First-principles data

formula, space group, system, functional, remark, result
InGaZnO4, P2/m, "substitutional cobalt impurity at the gallium site (CoGa), ordered cations, ground-state configuration in each charge state", DD-r²SCAN, the supercell may bias an open shell's anisotropy; not checked against measurements, "slope of the defect formation energy versus biaxial strain in the (001) plane (tensile positive) for charge state 0 -4 meV/%; formation energy change per unit tensile strain under [100] uniaxial stress, defect charge 0 9 meV/%"
amorphous SiO2 with 4.1 OH per nm², -, "reaction O-[C4H12NSi]* + Hf(OtBu)4 → O-Hf(OtBu)3* + [C4H12NSi]OtBu (Hf(OtBu)4 = tetrakis(tert-butoxo)hafnium) at a full inhibitor layer of bis(dimethylamino)dimethylsilane (bound by SiMe2(NMe2)2 + H* → SiC4H12N* + C2H7N; 2.1 per nm²), less one molecule per cell,, 1.45 nm² cell, gas at 10 Pa", transition-state theory on rev-vdW-DF2//r²SCAN+rVV10, "not checked against measurements; crowded by its periodic images; from a constrained structure, not a true saddle; one patch of a glass that a learned potential made; the reference layer relaxed to a lower form; the slab has a lower form; with estimated vibrations", log10 of the rate constant from the adsorbed state in s⁻¹ at 250 °C -7.9